DFT results

An O atom (bonded to 2 In and 2 Zn; 2.97 Å from the defect) at an O vacancy holding one H (charge +1; as H on metal; the missing O was bonded to 1 In and 2 Zn; nearest metals Zn at 1.8 Å, In at 2.2 Å, Zn at 2.3 Å, In at 2.8 Å and Ga at 3.1 Å) in amorphous InGaZnO4 quenched at 270 K/ps was studied in r2SCAN meta-GGA (remark: not checked against measurements; a learned potential made the glass; includes a lasting rearrangement of the glass; without the cell's charged background, about 0.2 eV higher per unit of positive charge; with the core hole its sign may differ), where its initial-state O 1s binding-energy shift (relative to its element's mean in the defect-free film) equals -0.19 eV and its initial-state O 1s binding-energy shift (relative to the same atom without the defect) equals 0.26 eV.
vacancy–substitutional complex V_S–Y_W in a freestanding 2H-WS2 sheet was studied in r2SCAN+rVV10 (remark: such values missed their lab check), where its transition level above valence band (-1/-2) equals 1.92 eV, its transition level below conduction band (-1/-2) equals 0.05 eV and its transition level relative to the vacuum level (-1/-2) equals -4.03 eV.
Within DLPNO-CCSD(T)/CBS//B3LYP-D4 plus ωB97M-V/SMD solvation, the aqueous cleavage of the Si-O bond of Si(OH)2F-OSiH3 (a cluster model of SiO2) by acid hydrolysis with H3O⁺ (1 further explicit water, etchant at 1 mol/L, associative path) (remark: this method missed its lab check; a structure keeps a stray imaginary mode; with so few waters the separated reactants lie too high, so the etchant seems too reactive) is found to have a Gibbs energy of the second transition state relative to the separated reactants (Si-O breaks and H transfer, 25 °C) of 86.0 kJ/mol.
Interstitial Mg (Mg_i) in Ge (charge +2, no free-carrier scattering, 1e20 defects/cm³, 300 K, relaxation-time approximation) was studied in PBEsol (partly with r2SCAN force constants) + T-matrix and Boltzmann transport (remark: the same calculation in r2SCAN missed its lab check on dopants that give free carriers; the host's gap nearly or wholly closes in this functional), where its phonon frequency (below which 50% of the heat is carried) equals 1.1 THz and its phonon mean free path (below which 50% of the heat is carried) equals 710 nm.
Within r2SCAN on r2SCAN+rVV10 geometries, a C atom (in C2H3O; bonded to 3 H and C) of reacted acetic acid (split into C2H3O (on N and Si) and OH (on Si)) on pristine β-Si3N4(0001) (coverage 0.67 per nm²) (remark: the surface is metastable, as it has a lower form; other products may be lower) is found to have a Bader charge of C (ground state) of 0.02 e, a Bader charge of C (with the core hole, counting its charge) of -1.11 e and an adsorbate's gain of Bader electrons with the core hole (which overstates the charge transfer) of 0.33.
An O atom (in CHO2; bonded to C, and to Zr of the surface; one of 2 alike) of reacted HCOOH (split into CHO2 (on Zr) and H (on O)) on hydroxylated monoclinic ZrO2(-111), with 4.5 bridging OH per nm² (coverage 0.75 per nm²) was studied in HSE06 ΔSCF on r2SCAN+rVV10 geometries (remark: its lab check passed, but had no case like this; other products may be lower), where its core-level O 1s binding energy (from the vacuum level of the adsorbate-free surface, calibrated to one measured line) equals 537.12 eV and its core-level O 1s binding-energy shift (relative to the substrate's own line) equals 2.49 eV.
An O atom (bonded to 3 Al at 1.76 to 1.92 Å; 2.5 Å from the defect's centre; 3.7 Å into the amorphous Al2O3 from the interface) at interstitial H (charge -1; 5.4 Å into the amorphous Al2O3 from the interface) in a stack of amorphous Al2O3 film on amorphous SiO2 was studied in r2SCAN ΔSCF on HSE06 geometries (remark: atoms' shifts narrowly missed their lab check; one small model of the interface; includes a wider rearrangement of the stack; atoms move off their sites), where its core-level O 1s binding-energy shift (relative to the mean line inside the amorphous Al2O3 without the defect) equals -0.85 eV.
the fcc Ir(001) / 6.8 N atoms per nm² / fcc Ir(001) junction (listed from the bottom up, close-packed rows parallel) was studied in r2SCAN + Landauer transport (remark: this method missed its lab check on sharp joins of pure metals; an idealized interface), where its specific resistance equals 0.550 fΩ m², its mean electron reflection probability equals 52.6 % and its Landauer conductance per area equals 0.9563 ×10¹⁵ S/m².
Within ωB97M-V//r2SCAN+rVV10, the reaction Al* + 3 F* + 2 CH3OH(g) → Al vacancy + AlF(OCH3)2(g) + 2 HF(g) at a top Al atom (originally bonded to 3 O and 3 F) on fluorinated α-Al2O3(0001) with 15.3×10¹⁴ F/cm² (1.37 nm² cell) (remark: r2SCAN+rVV10 missed its lab check on which materials etch) is found to have an overall reaction energy per atom removed of 5.64 eV.
Within rev-vdW-DF2, cyclo-CCH2CH2CH(O)CHCH2CH2CH adsorbed on Rh(211) is found to have a shortest bond from adsorbate O to surface Rh of 1.94 Å, a shortest bond from adsorbate C to surface Rh of 2.05 Å, a O-C bond length within the adsorbate of 1.42 Å and a longest C-C bond length within the adsorbate of 1.54 Å.
Within ωB97M-V//r2SCAN+rVV10, dimethylbis(methylcyclopentadienyl)hafnium adsorbed on a full inhibitor layer of bis(dimethylamino)dimethylsilane (bound by SiMe2(NMe2)2 + H* → SiC4H12N* + C2H7N; 1.7 per nm²), less one molecule per cell, on amorphous HfO2 with 6.7 OH per nm² (1.19 nm² cell) (remark: not checked against measurements; one patch of a glass that a learned potential made) is found to have a molecular adsorption energy (negative if bound) of -1.44 eV.
An O atom (neighbours Zn at 1.90 Å (which has 4 O), Zn at 1.95 Å (4 O), Zn at 2.03 Å (4 O), Zn at 2.07 Å (4 O)) in amorphous In-Ga-Zn oxide (In:Ga:Zn = 1:1:4) (defect-free, quenched sample 2, 1 eV broadening, energy scale calibrated to ZnO's measured peak) was studied in LAK with a full core hole on r2SCAN geometries (remark: not checked against measurements; a learned potential made the glass), where its peak cross-section of the O K-edge absorption (1st of 4 peaks) equals 1.00 Mb, its peak cross-section of the O K-edge absorption (2nd of 4 peaks) equals 0.81 Mb, its peak cross-section of the O K-edge absorption (3rd of 4 peaks) equals 0.49 Mb and its peak cross-section of the O K-edge absorption (4th of 4 peaks) equals 0.58 Mb.
Within r2SCAN+rVV10, tetragonal (P42/nmc) Hf0.5Zr0.5O2 with Ge on 25% of the cation sites (stress-free, one quasi-random Hf12Zr12Ge8O64 cell) (remark: the tetragonal cell is distorted, and is tetragonal only on average) is found to have a density of 7.661 g/cm³.
A Si atom (in Cl4Si2; bonded to 2 Cl and Si, and to O of the surface) of reacted Si2Cl6 (split into Cl4Si2 (on O and Ru) and 2 × Cl (on Ru)) on (2×2)-O_hcp/Ru(0001) at θ_O = 0.25 (coverage 0.99 per nm²) was studied in r2SCAN on r2SCAN+rVV10 geometries (remark: other products may be lower), where its Bader charge of Si (ground state) equals 2.04 e, its Bader charge of Si (with the core hole, counting its charge) equals 1.50 e and its adsorbate's gain of Bader electrons with the core hole (which overstates the charge transfer) equals 0.87.
Within rev-vdW-DF2, the surface reaction BHCl2_ads → BCl2_ads + H_ads on single-crystal Mo(111) (remark: this method missed its lab check; further bonds break past the saddle) is found to have an activation barrier from the adsorbed reactant of 0.68 eV and an energy of the transition state relative to the gas-phase reactant of -1.82 eV.
The reaction Al* + 3 F* + 3 HCl(g) → Al vacancy + AlCl3(g) + 3 HF(g) at a top Al atom (originally bonded to 5 F) on α-AlF3(11-20) (1.39 nm² cell) was studied in r2SCAN+rVV10 (remark: this method missed its lab check on which materials etch), where its overall reaction energy per atom removed equals 4.95 eV.
A Cl atom (in Cl2Si; bonded to Si; one of 2 alike) of reacted SiCl4 (split into Cl2Si (on Co) and 2 × Cl (on Co)) on clean Co(0001) (coverage 1.19 per nm²) was studied in r2SCAN+rVV10 (remark: other products may be lower), where its bond length Cl-Si equals 2.06 Å and its height above the adsorbate-free surface's top heavy atom equals 3.3 Å.
the reaction RhCl3(g) → RhCl2(g) + Cl(g) was studied in CCSD(T)//ωB97X-D3(BJ) (remark: not checked against measurements; a ground state's spin is unsure), where its bond dissociation energy at 0 K equals 2.06 eV.
Within RPBE//rev-vdW-DF2, the decomposition of adsorbed Mo(NH2)(CO)4 to adsorbed Mo(NH2)(CO)3 and CO over the Mo/N-terminated (001) surface of β-Mo2N (remark: this method puts whole depositions too far uphill) is found to have a reaction energy (each species adsorbed separately) of -0.03 eV.
single Au atom on freestanding monolayer 1H-MoSe2 with one Mo and its six coordinating Se atoms removed was studied in RPBE on r2SCAN+rVV10 geometries (remark: the same calculation in r2SCAN+rVV10 missed its lab check; the empty opening is metastable), where its binding energy (at its deepest site, against the free atom, positive if bound) equals 4.27 eV and its energy relative to an adatom on the pristine sheet (at its deepest site) equals -3.94 eV.
wurtzite-type Al0.67Sc0.33N doped with calcium on 4.17% of the cation sites and oxygen on 4.17% of the anion sites (stress-free, one quasi-random Al30Sc16Ca2N46O2 cell, uniform polarization reversal through the layered hexagonal structure) was studied in HSE06 on r2SCAN+rVV10 geometries (remark: not checked against measurements), where its switching barrier equals 90.6 meV per formula unit.
carbon-doped GaAs (F-43m) with a dopant concentration of 8.1×10²⁰ atoms/cm³ (3.7% of the gallium replaced) (periodic array of neutral dopants, at the undoped r2SCAN lattice, no spin-orbit coupling) was studied in r2SCAN meta-GGA (remark: not checked against measurements), where its energy of the conduction valley at L relative to the band edge (undoped host) equals 0.410 eV.
Within r2SCAN+rVV10, the band of the bend of OH bonded to two Ga (the 3rd highest in wavenumber of 6 such; 2 modes per cell) on (010) facet of beta-phase Ga2O3 hydroxylated to 5.8 terminal and 5.8 bridging OH sites per nm² (1.4 nm² cell) (remark: such values missed their lab check in r2SCAN+rVV10; noisy force constants) is found to have a harmonic wavenumber (intensity-weighted mean) of 1099 cm-1 and a harmonic wavenumber with D in place of H of 827 cm-1.
an isolated Ne⁰–Rh⁰ atom pair (lowest electronic state found, head-on collision, by centre-of-mass energy) was studied in scalar-relativistic ωB97M-V (remark: not checked against measurements), where its distance of closest approach (at 1 eV) equals 1.912 Å, its distance of closest approach (at 3 eV) equals 1.681 Å, its distance of closest approach (at 10 eV) equals 1.426 Å, its distance of closest approach (at 30 eV) equals 1.190 Å, its distance of closest approach (at 100 eV) equals 0.922 Å and its distance of closest approach (at 300 eV) equals 0.688 Å.
Within transition-state theory on optB88-vdW//r2SCAN+rVV10, the reaction RuCp2 → C10H9Ru* + H* (by C-H scission, on the surface's metal atoms; RuCp2 = bis(cyclopentadienyl)ruthenium) at a full inhibitor layer of aniline (bound by aniline → C6H6N* + ½ H2; 4.5 per nm²), less one molecule per cell, on bare TiN(100) slab (1.78 nm² cell, gas at 10 Pa) (remark: not checked against measurements; an unconfirmed saddle; other bonds change too; with estimated vibrations) is found to have a log10 of the reverse rate constant in s⁻¹ (250 °C) of 10.7.
the rupture of the Si–Si bond in SiH2(SiH3)-SiH3 (a cluster representing silicon) by hydrolysis in aqueous medium with H3PO4 as promoter (3 further explicit waters, etchant at 1 mol/L, direct path with no adduct) was studied in r2SCAN-D4/SMD//B3LYP-D4 (remark: this method missed its lab check; the change with temperature is unreliable), where its log10 of the Eyring rate per bond in s⁻¹ (80 °C, 1 mol/L of etchant) equals -9.3 and its log10 of the Eyring rate per bond in s⁻¹ (160 °C, 1 mol/L of etchant) equals -6.9.
Within RPBE ΔSCF on r2SCAN+rVV10 geometries, a C atom (bonded to H and 2 C; one of 2 alike) of intact adsorbed thiophene on clean Cu(111) (coverage 1.14 per nm²) (remark: not checked against measurements) is found to have a core-level C 1s binding-energy shift (relative to C bonded to H and 2 C in gaseous thiophene, after adding the adsorbate-free surface's work function) of -1.13 eV.
A metal with a share of the trapped electrons at interstitial H (charge -1; with two electrons trapped on metals) in a-InGaZnO (In:Ga:Zn = 2:2:1) was studied in r2SCAN meta-GGA (remark: such values missed their lab check, which had only other elements; a learned potential made the glass; some sites may ionize in a larger cell; some sites aren't minima in HSE06; some sites include a lasting rearrangement of the glass; most sites are probably less stable than at charge +1), where its size of the quadrupole coupling C_Q of ¹¹⁵In (mean over the 11 sites where it's bonded to 5 O) equals 219 MHz.
Within r2SCAN + harmonic transition-state theory, DB_Si (Ge2O back-bond configuration) near the Si0.75Ge0.25(001)/SiO2/HfO2 interface (Si0.75Ge0.25 at the in-plane lattice constant of Si) (0.4 Å into the Si0.75Ge0.25 from interface 4, the lower (001) face of Si0.75Ge0.25 against SiO2, total charge 0, reaction: Si• + H2 → Si-H + H) (remark: one path at one site in one model; the released atom ends up bonded, not free; only H's modes are counted; no tunnelling; the same calculation in HSE06 missed its lab check) is found to have a kinetic isotope effect on the forward rate, hydrogen over deuterium (at 125 °C) of 4.8 and a kinetic isotope effect on the forward rate, hydrogen over deuterium (at 400 °C) of 2.8.
Within r2SCAN meta-GGA, MoSi2 (I4/mmm) (C11b structure, in compression along [001], other stresses relaxed) is found to have a distance between the Mo-Si neighbours that the load stretches most (at 0% compressive strain) of 2.605 Å, a distance between the Mo-Si neighbours that the load stretches most (at 0.8% compressive strain) of 2.603 Å, a distance between the Mo-Si neighbours that the load stretches most (at 2% compressive strain) of 2.600 Å, a distance between the Mo-Si neighbours that the load stretches most (at 4% compressive strain) of 2.596 Å, a distance between the Mo-Si neighbours that the load stretches most (at 6% compressive strain) of 2.592 Å and a distance between the Mo-Si neighbours that the load stretches most (at 8% compressive strain) of 2.588 Å.
gaseous ClO3F⁻ (doublet, anion of: fluorotrioxochlorine) was studied in ωB97X-D3(BJ), where its zero-point energy equals 0.338 eV, its lowest harmonic wavenumber equals 117 cm-1 and its highest harmonic wavenumber equals 1130 cm-1.
A Ga atom (bonded to 5 O at 1.88 to 2.04 Å) in amorphous In-Ga-Zn oxide (In:Ga:Zn = 4:2:3) (defect-free, quenched sample 4) was studied in r2SCAN with semicore states (remark: such values missed their lab check; a learned potential made the glass), where its quadrupole coupling C_Q of ⁷¹Ga equals 11.0 MHz.